{"formula": "monoclinic V3Nb3O8", "sg": "P21/m", "xc": "r²SCANh", "calculated bandgap [eV]": 1.43}
{"formula": "orthorhombic Ga2Zn2O5", "sg": "Cmcm", "xc": "HSE06", "calculated direct band gap [eV]": 2.91, "calculated density [g/cm^3]": 5.36, "energy relative to the most stable decomposition products [meV atom⁻¹]": 85}
{"formula": "rhombohedral Tc6Cu3LiTe3S8", "sg": "R-3c", "xc": "an optimally tuned hybrid (PBE-based, with a spin-orbit correction)", "offset of the lowest direct gap above the band gap, calculated with the optimally tuned hybrid [eV]": 0.00}
{"formula": "monoclinic Al3ZnGeN5", "sg": "P21", "xc": "HISS", "calculated electronic band gap at the HISS level [eV]": 4.78, "calculated difference between the lowest direct and fundamental band gaps (E_dir − E_g) in HISS [eV]": 0.00}
{"formula": "trigonal GaZn2Ag3", "sg": "P-3m1", "xc": "r2SCAN", "compression modulus [GPa]": 100}
{"formula": "Pr2CuSn4", "sg": "Pnma", "xc": "r2SCAN", "calculated density [g/cm^3]": 7.51, "energy relative to the most stable decomposition products [meV atom⁻¹]": -19, "DOS at E_F [per eV per atom]": 0.33}
{"formula": "orthorhombic ordered Bi2Se1.5S1.5", "sg": "Pmc21", "xc": "r²SCAN+rVV10", "ΔE_f [eV atom⁻¹]": -0.43}
{"formula": "TaCoGe", "sg": "F-43m", "xc": "r2SCAN", "calculated density [g/cm^3]": 11.43, "energy relative to the most stable decomposition products [meV atom⁻¹]": -202, "cohesive energy [eV atom⁻¹]": 5.99}
{"formula": "monoclinic Ti3Mg2O8", "sg": "C2/m", "xc": "r²SCANh", "average volume per atom [Å^3/atom]": 10.8}
{"formula": "NbRhGe", "sg": "F-43m", "case": "(210) surface", "xc": "r²SCAN+rVV10", "surface energy σ [J/m^2]": 2.69}
{"formula": "tetragonal MgAg2O2", "sg": "P41212", "case": "temperature: 300", "xc": "Boltzmann equation in PET-MAD, on a structure that the potential relaxed and DFT didn't", "ratio of coherences' conductivity κ_C to total lattice thermal conductivity at room temperature (Boltzmann equation, machine-learned force field) [%]": 6.00, "four-phonon scattering fraction for heat-carrying phonons at room temperature (BTE, MLIP) [%]": 11.0, "phonon mean free path at 50% cumulative lattice thermal conductivity at room temperature (BTE, machine-learning potential) [nm]": 22.4, "BTE-calculated a-axis lattice thermal conductivity κ_L at room temperature using a machine learning potential (MLP) [W/mK]": 3.46, "lattice thermal conductivity along the b axis at room temperature from the Boltzmann transport equation with a machine-learning potential [W/mK]": 3.46, "lattice thermal conductivity κ_L in the c direction at room temperature from the phonon BTE with a machine learning interatomic potential [W/mK]": 4.18}
{"formula": "tetragonal GeTe3", "sg": "P4/mmm", "case": "(113) slab", "xc": "r²SCAN+rVV10", "remark": "perhaps lowered by a distortion", "surface energy σ [J/m^2]": 0.30}
{"formula": "monoclinic N2O2B3F11", "sg": "C2", "xc": "HSE06", "calculated direct band gap [eV]": 5.25}
{"formula": "gamma-NiB4O7", "xc": "r²SCAN+U", "largest site-resolved magnetic moment [μ_B]": 1.71, "volume magnetization μ_0M [T]": 0.00, "E(lowest non-FM order) − E(FM) [meV per magnetic atom]": -7}
{"formula": "trigonal ScTe2", "sg": "P-3m1", "xc": "r²SCAN+D4, from the Fermi surface", "average plasma frequency [eV]": 4.01}
{"formula": "tetragonal V4MnZnK4O14", "sg": "P-4", "xc": "r²SCAN+U", "shear modulus μ [GPa]": 18, "Young's modulus E [GPa]": 47}